compound	symmetry	system	method	γ_surf [J m-2]
NbMoC	Fdd2	(111) surface	r2SCAN	2.9
Br4NbRbS	C2	(3 1 0) facet	r2SCAN	0.1
Nd4O14SnTi3	R-3m	(10-17) facet	r2SCAN	1.2
Li2BaAs	P4/nmm	(001) surface	r2SCAN+rVV10	0.4
CsSe2SnTe	P-1	(-1 1 1) facet	r2SCAN+rVV10	0.3
Al3NZr5	P63/mcm	(21-32) facet	PBEsol	2.0
Al6Co5Mn	Cmmm	(1 3 2) facet	r2SCAN	2.1
ordered K0.5Na1.5Ga2Se3	C2/m	(1 1 -1) facet	r2SCAN+rVV10	0.6